Calculated properties

crystal & symmetry & case & functional & remark & result \\
\hline
the reaction CH3CH(CH3)OH* → CH3CH(CH3)O* + H* on Ru(0001) precovered with 4.9 C2H5 per nm² & - & 1.02 nm² cell & harmonic transition-state theory on r2SCAN+rVV10//rev-vdW-DF2 & the same calculation in rev-vdW-DF2 missed its lab check on clean surfaces' barriers; the layer has a lower arrangement that the search missed; the search may have missed a lower arrangement of the layer; may be too fast, as any rise to the separated fragments isn't counted & base-10 logarithm of the forward reaction rate constant in s⁻¹ at 200 °C 7.7; base-10 logarithm of the forward reaction rate constant in s⁻¹ at 300 °C 8.6; base-10 logarithm of the forward reaction rate constant in s⁻¹ at 400 °C 9.2 \\
wurtzite GaN & P63mc & As on N's site next to Fe on Ga's site, charge +1, spin 2, about C3v symmetry, nucleus: Ga with 3 N at 1.92 to 1.93 Å and 1 As at 2.32 Å, 3.83 Å from the atom with the most spin, mean of 3 alike & DD-PBE0 on HSE06 geometries & may be spin-contaminated & CQ(⁶⁹Ga) 21.8 MHz; integrated spin magnetization in the atom's Voronoi volume 0.008 electrons \\